Compound & Symmetry & System & Method & Result \\
\hline
HfGeTi$_2$O$_8$ & #25 & shear strain of +1.5% between the [010] and [001] directions & PBE+D3(BJ) & calculated minimum vertical band gap 2.308 eV \\
potassium lithium tantalum oxide (KLiTa$_2$O$_6$) & #146 & (0001) in-plane biaxial strain of -1.5% & PBEsol & energy relative to the unstrained structure 3.456 meV atom⁻¹; direction-averaged in-plane stress σ$_{ip}$ (positive for tension) -2.678 GPa \\
Sn4Ge9Si3 & P3m1 & - & PET-MAD-S 1.6 (machine-learned potential) & bulk modulus B$_0$ 57 GPa \\
Y2PTe2S & P-3m1 & - & PBE & V/N 24.6 Å^3/atom \\
Ti2MoIrSi4 & Pm & - & PBE & V/N 14.5 Å^3/atom \\
monoclinic MnSb2S4 & C2/m & -1.5% biaxial strain in the (001) plane & HSEsol & net magnetic moment μ 0.71 μB per atom \\
barium tantalum oxide (BaTaO$_3$) & #221 & (111) in-plane biaxial strain of +3% & PBEsol & DOS within ~0.2 eV of E$_F$ 0.254 states/eV per atom \\
intermetallic VPd$_3$ & #139 & - & WC & net magnetic moment μ 0.23 μB per atom \\